Within DFT-PBEsol, interstitial Ti (Ti_i) in 3C-SiC (#216) (charge +4) (remark: from a small supercell, whose images affect the defect strongly) is found to have an on-site IFC of Ti (isotropic) of 42.5 eV/Å².